Calculated properties

Within GGA-PBEsol, Ni2AuCuSn4 (P-3m1) is found to have an atomic volume of 18.3 Å³/atom.

MoTiS₂Se₂ (P3m1) (+3% axial strain in the [112̄0] direction) was studied in r2SCAN+D3(BJ), where its a equals 3.315 Å, its c-axis lattice parameter equals 12.44 Å, its crystallographic density Dx equals 5.036 g/cm^3, its mean distance to the closest neighbouring atom equals 2.450 Å, its shortest S–neighbor distance in the first coordination shell equals 2.402 Å and its maximum distance from S to its first-shell neighbors equals 2.444 Å.

Within SCAN, VTlAgF₆ (F4̄3m) is found to have a net magnetization of 0.11 Bohr magnetons per atom.

Within OFR2, IrFeLaSi₂ (F222) (atomic ordering with F222 symmetry) (remark: doubtful: it includes the strain energy of another functional's geometry) is found to have a ΔHf of -0.85 eV atom⁻¹.

ReW₂TaS₈ (Cm) (+2% axial strain in the [001] direction) was studied in DFT-LDA, where its density of electronic states g(E) within roughly 0.4 eV on either side of the Fermi level equals 0.363 states/eV per atom.

Sr2MgS3 (P-3m1) was studied in MS2, where its me* equals 0.44 m_e.

Within DFT-LDA, Sr2GaSiN (P21/m) (remark: doubtful: it includes the strain energy of another functional's geometry) is found to have a ΔHf of -0.88 eV atom⁻¹.

Experiment gives SiO2 (amorphous) an electron mass of 0.5 m_e (film, tunnelling effective mass, thermally grown thin oxide, Fowler-Nordheim tunnelling). SiO₂ (I4/m) was studied in GGA-PBEsol, where its me* equals 0.45 m_e.

SiSe2 (P-3m1) was studied in r2SCAN+D3(BJ) (remark: doubtful: two programs disagree under rev-vdW-DF2), where its c-axis lattice parameter equals 6.155 Å.

Within PET-MAD-S 1.6+D3(BJ) (machine-learned potential), In₃PAsSb (Pm) (remark: without LO-TO splitting) is found to have a highest Γ-point phonon frequency of 311 1/cm.

Within r²SCAN, BiCu₆SbSe₈ (Amm2) ((001) in-plane biaxial strain of +3.6%, no out-of-plane cell relaxation) (remark: doubtful) is found to have a ΔE vs. the undeformed cell of 21.68 meV atom⁻¹.

Within r²SCAN, In4GaN4As (I-4m2) is found to have a reflectance (589 nm) of 20.41 %, a refractive index at a wavelength of 589 nm of 2.613, a 589 nm extinction coefficient of 0.279, a refractive index at a wavelength of 193 nm of 1.965 and a 193 nm extinction coefficient of 2.006.

Rb3RhH6 (Fm-3m) was studied in LMBJ, where its me* equals 0.73 m_e.

ordered Ga₀.₂₅Al₀.₇₅P₀.₅As₀.₅ (Amm2) (biaxial ε∥ = -0.8%, (010) plane) was studied in r²SCAN, where its atomic volume equals 21.4 Å³/atom.

Within r²SCAN, GaHg₂NaS₄ (I4̄2m) (biaxial ε∥ = +1.5%, (001) plane) is found to have a directionally averaged hole effective mass (harmonic mean) of 0.395 m_e, a ΔE vs. the undeformed cell of 1.256 meV atom⁻¹ and a ⟨σ∥⟩ (tension positive) of 0.513 GPa.

Within r²SCAN, Ti3C2 (P-3m1) is found to have an incompressibility of 164 GPa.